formula & space group & theory & result \\
\hline
Cu$_2$HgMnS$_4$ & I-42m, #121 & DFT-r2SCAN & electric field gradient (EFG) V$_{zz}$ at copper nuclei -0.59 ×10²¹ V/m²; copper electric field gradient (EFG) asymmetry parameter 0.00; magnitude of the Cu quadrupole coupling constant 3.13 MHz; maximum copper nuclear quadrupole resonance (NQR) frequency 1.56 MHz; electric field gradient (EFG) V$_{zz}$ at manganese nuclei -2.09 ×10²¹ V/m²; manganese electric field gradient (EFG) asymmetry parameter 0.00 \\
ErMn$_4$Al$_8$ & I4/mmm, #139 & DFT-r2SCAN & electric field gradient (EFG) V$_{zz}$ at manganese nuclei -3.13 ×10²¹ V/m²; manganese electric field gradient (EFG) asymmetry parameter 0.39; magnitude of the Mn quadrupole coupling constant 25.0 MHz; maximum manganese nuclear quadrupole resonance (NQR) frequency 7.28 MHz \\
AgMgPuCl$_6$ & P-31c, #163 & r2SCAN+U & electric field gradient (EFG) V$_{zz}$ at chlorine nuclei -6.72 ×10²¹ V/m²; chlorine electric field gradient (EFG) asymmetry parameter 0.55; magnitude of the Cl quadrupole coupling constant 13.3 MHz; maximum chlorine nuclear quadrupole resonance (NQR) frequency 6.97 MHz \\
Fe$_5$Si & Cmmm, #65 & DFT-r2SCAN & electric field gradient (EFG) V$_{zz}$ at silicon nuclei 1.22 ×10²¹ V/m²; silicon electric field gradient (EFG) asymmetry parameter 0.02 \\